Computed values

bare (111) face of copper, reaction Hf(NMe2)4 → C8H23HfN4* + H* (by C-H scission; Hf(NMe2)4 = tetrakis(dimethylamido)hafnium) at a full inhibitor layer of CF3COOH (bound by CF3COOH → C2O2F3* + ½ H2; 6.1 per nm²), 1.48 nm² periodic slab, gas held at 10 Pa | transition-state theory on optB88-vdW//r²SCAN+rVV10 (remark: not checked against measurements; a higher saddle may lie on the way; a product has no bond to the surface, and might desorb; a surface atom is drawn up, over an unknown barrier; an unconfirmed saddle; the inhibitors move aside, over an unknown barrier; with estimated vibrations) | decadic logarithm of the reverse reaction rate constant, k in s⁻¹, at 250 °C -7.4
alpha-quartz SiO2 in P3221, Al on Si's site next to As on Si's site, charge -1, spin 1/2, about C1 symmetry, nucleus: Al with 4 O at 1.72 to 1.75 Å, part of the defect, 3.15 Å from the atom with the most spin | PBEsol on HSE06 geometries (remark: this charge is never the stable one; the isotropic part lacks core polarization) | a_iso(²⁷Al) -1.19 MHz | ²⁷Al dipolar hyperfine coupling b (A∥ = a_iso + 2b) -0.32 MHz